Computed values

Task: estimate the r2SCAN+U result for Bi2FeInO6 in R3, no. 146.
Answer: n(In 5s) per atom summed over filled states 0.5, indium 5s band centre (filled states only, valence band top at zero) -5.23 eV, n(In 5p) per atom summed over filled states 0.7, indium 5p band centre (filled states only, valence band top at zero) -3.79 eV, n(O 2p) per atom summed over filled states 5.0 and oxygen 2p band centre (filled states only, valence band top at zero) -2.46 eV

Q: What does r2SCAN+rVV10 give for GeCl2 in C2/c?
A: The bandgap pressure coefficient α_P is -207 meV/GPa, the calculated band gap volume deformation potential is 1.90 eV, the calculated hydrostatic deformation potential of the lowest direct gap (dE/d ln V) is 1.90 eV and the bulk modulus (K) is 9.2 GPa.

Task: estimate the r2SCAN meta-GGA result for ZrAu2Al2 in P4/nmm.
Answer: ρλ figure of merit along the worst transport axis 20.5 ×10⁻¹⁶ Ω m²

Q: What does r2SCAN+rVV10 shifted to the HSE06 gap give for Sr3AsN in Pnma?
A: The index of refraction for a-polarized light (589 nm) is 2.93, the n (E ∥ b, λ = 589 nm) is 2.92 and the refractive index n_c at 589 nm is 2.87.

Task: estimate the r2SCAN shifted to the HSE06 gap result for Na7H5O in Cmcm.
Answer: E_onset (direct absorption, α = 1/μm) 3.86 eV, calculated E_onset − E_g 0.05 eV, E_onset (direct absorption, α = 10/μm) 4.69 eV, absorption coefficient at 589 nm from direct transitions 0.00 per μm and photovoltaic efficiency limit of a 0.5 μm film from direct optical transitions 0.1 %

Task: estimate the r2SCAN+U result for MgZnNi4O8 in C2/m.
Answer: shear modulus 83.8 GPa, elastic modulus (E) 213 GPa, lateral contraction ratio ν 0.27, D_calc 5.32 g/cc, bulk modulus (K) 153 GPa and universal anisotropy 0.27

Task: estimate the r2SCAN+rVV10 result for KCaPu2Br8 in P2/m, no. 10.
Answer: cell volume per atom 35.3 A^3/atom

Q: What does r2SCAN meta-GGA give for CuAu6Al in Cmmm, no. 65?
A: The Drude plasma frequency is 7.03 eV, the v_F,rms is 10.9 ×10⁵ m/s, the electrical resistivity times electron MFP is 11.2 ×10⁻¹⁶ Ω m², the minimum unscreened plasma frequency is 6.12 eV, the largest principal value of ω_p is 8.21 eV and the best-axis ρλ is 8.56 ×10⁻¹⁶ Ω m².

Q: What does r2SCAN+rVV10 give for C8H13CuN5O7 in P-1, no. 2?
A: The hole mass 5° off [1−10] is 17 m_0.

Task: estimate the r2SCAN meta-GGA result for FeAl5 in I4/mcm, no. 140.
Answer: DOS at E_F 0.32 per eV per atom

Task: estimate the r2SCAN meta-GGA result for Ni2PtB in Cmcm, no. 63.
Answer: shear modulus 67.0 GPa, elastic modulus (E) 184 GPa, lateral contraction ratio ν 0.37, D_calc 12.9 g/cc, bulk modulus (K) 243 GPa and universal anisotropy 1.1

Task: estimate the r2SCAN meta-GGA result for ScHfCoRh in F-43m, no. 216.
Answer: total magnetic moment per atom 0.26 μ_B/atom

Task: estimate the r2SCAN+rVV10 result for C6H4KN3O3S in P212121.
Answer: stiffness matrix element C11 37.7 GPa, stiffness matrix element C12 13.1 GPa, stiffness matrix element C13 17.3 GPa, stiffness matrix element C22 31.3 GPa, stiffness matrix element C23 8.7 GPa and stiffness matrix element C33 47.3 GPa

Task: estimate the r2SCAN meta-GGA result for FeRh2Al8 in Immm, no. 71.
Answer: ρλ figure of merit along the worst transport axis 45.2 ×10⁻¹⁶ Ω m²

Task: estimate the r2SCAN meta-GGA result for NbTe3O9 in Cc, no. 9.
Answer: total magnetic moment per atom 0.00 μ_B/atom

Q: What does r2SCAN+rVV10 give for Bi3InS6 in P21/m, no. 11?
A: The calculated smallest direct gap is 1.12 eV and the calculated band gap in the presence of spin-orbit coupling is 0.62 eV.

Task: estimate the r2SCAN meta-GGA result for Sr2TmRuO6 in P21/c, no. 14.
Answer: net magnetic moment excluding 4f moments 0.00 μB per formula unit

Task: estimate the r2SCAN meta-GGA result for Na3MoO4Cl in P4/nmm, no. 129.
Answer: average Bader charge of Na 0.89 e, average Bader charge of Mo 2.70 e, average Bader charge of O -1.13 e and average Bader charge of Cl -0.86 e

Task: estimate the HSE06 hybrid DFT result for MnZr6Cl15 in Im-3m.
Answer: calculated energy band gap 0.52 eV

Q: What does r2SCAN meta-GGA give for Sc4NiRh2Ga in R-3m, no. 166?
A: The ε′(633 nm) is -1.2 and the ε_2 at 633 nm is 6.7.

Q: What does r2SCAN+rVV10 give for C18H15NO6 in P-1, no. 2?
A: The hole mass 4° off [1−10] is 18 m_0.

Task: estimate the r2SCAN meta-GGA result for FeRh4CuGa2 in P4/mmm, no. 123 (remark: metallic, and in good metals electrons carry most of the heat).
Answer: Pugh's ductility index (B/G) 2.38, compressional wave velocity 5.67 km/s, transverse speed of sound 2.94 km/s, Debye sound velocity v_D 3.29 km/s, Debye temperature T_D 415 K and glass limit of κ_lat 1.2 W/(m·K)

Q: What does r2SCAN meta-GGA give for Zr6RuO in P-1?
A: The stiffness matrix element C24 is 14.9 GPa, the stiffness matrix element C25 is -8.4 GPa, the stiffness matrix element C26 is 2.6 GPa, the stiffness matrix element C34 is 0.3 GPa, the stiffness matrix element C35 is -12.0 GPa and the stiffness matrix element C36 is -1.1 GPa.

Q: What does r2SCAN meta-GGA give for NbPd9Sn2 in P4/mmm, no. 123?
A: The ρλ figure of merit along the worst transport axis is 48.4 ×10⁻¹⁶ Ω m².